Calculated properties

DFT (LDA) predicts that a BaTiO₃-based perovskite alloy with 1 Na on the Ba sublattice and 1 Nb on the Ti sublattice per 8 formula units (single-domain crystal at 0 K modeled by one zero-stress SQS, strain held fixed, space group R3m, pseudocubic lattice constants a ≤ b ≤ c) (remark: the same calculation in r2SCAN+rVV10 missed its lab check; the cell is polar, so this may be a frozen ferroelectric's response) has a minimum eigenvalue of the total (electronic + ionic) dielectric tensor of 54.9, an intermediate principal static dielectric constant of 92.2 and a static dielectric constant κ along the highest-permittivity principal axis of 92.2.
DFT (r2SCAN) gives an O atom (bonded to 3 Ga; 3.53 Å from the defect) at an O vacancy holding one H (charge +1; as H on metal; the missing O was bonded to 3 Ga; nearest metals Ga at 1.6 Å, Ga at 2.2 Å, Ga at 2.7 Å, Zn at 3.2 Å and Ga at 3.5 Å) in a-Ga-Zn-O (cation ratio Ga:Zn = 2:1) (remark: not checked against measurements; a learned potential made the glass; without the cell's charged background, about 0.2 eV higher per unit of positive charge; with the core hole its sign may differ) an initial-state O 1s core-level binding energy shift relative to the O average in the defect-free film of 0.31 eV and an initial-state oxygen 1s core-electron binding energy minus that of the same atom without the defect of -0.11 eV.
r2SCAN + T-matrix and Boltzmann transport gives a Na_Ga center in GaSb (q = -2, Na displaced from the lattice site on relaxation, similar to a vacancy–interstitial complex, without phonon–carrier scattering) (remark: this method missed its lab check on dopants that give free carriers; the defect's scattering is probably a little low) a n_defect for a 10% reduction in κL at room temperature of 2.1e+18 cm⁻³ and a n_defect for a 50% reduction in κL at room temperature of 3.2e+19 cm⁻³.
HSE06 on r2SCAN geometries gives an O atom (bonded to 3 Ga; 3.30 Å from the defect) at an O vacancy holding one H (charge +1; as H on metal; the missing O was bonded to 1 In and 2 Ga; nearest metals Ga at 2.0 Å, In at 2.1 Å, Ga at 3.0 Å, Ga at 3.1 Å and Ga at 3.6 Å) in a-In-Ga-O (cation ratio In:Ga = 1:5) (remark: such values missed their lab check; a learned potential made the glass) a C_Q(¹⁷O) of 6.15 MHz.